First-principles data

According to r2SCAN+rVV10, the band of the scissor of NH2 bonded to Si (one mode per cell) at the reacting site before the step N-H* + SiH2I2 → N-SiH2I* + HI on (0001)-oriented β-Si3N4 with 6.0 NH2 and 6.0 NH surface species per nm² (1.5 nm² surface cell) (remark: such values missed their lab check in r2SCAN+rVV10) has an ω_harm of 1528 cm-1 and a harmonic frequency with H replaced by D of 1146 cm-1.

According to GGA-PBEsol, Ti at the Ga position in zinc-blende gallium arsenide [#216] (q = +1) (remark: from a small supercell, whose images affect the defect strongly) has an isotropic on-site force constant of Ti of 11.9 eV/Å².